Computed values

| Crystal | Space group | System | Method | Remark | Result |
|---|---|---|---|---|---|
| hexagonal La2O3 | P-3m1 | C on La's site, with the pure elements as reservoirs | rev-vdW-DF2 with HSE06 band edges | not checked against measurements | midgap formation energy 7.23 eV; equilibrium charge state for a mid-gap Fermi level 1 e |
| oxygen vacancy (V_O) close to the interface between amorphous HfO2 and amorphous InGaZnO4 | - | 5.7 Å into the amorphous HfO2 from interface 1, total charge +2, reaction: H in the O vacancy + H on a nearby anion → the vacancy + H2 | r²SCAN | one path at one site in one model; the reactants have a lower arrangement; the products have a lower arrangement; only H's modes are counted; not checked against measurements | ΔZPE of the forward barrier for H -0.127 eV; ΔZPE of the forward barrier for D -0.090 eV; ΔZPE of the reverse barrier with hydrogen -0.069 eV; zero-point correction to the reverse barrier with deuterium -0.049 eV; zero-point vibrational energy (ZPVE) correction to the energy of reaction, with H -0.058 eV; zero-point energy correction to the reaction energy, with deuterium -0.041 eV |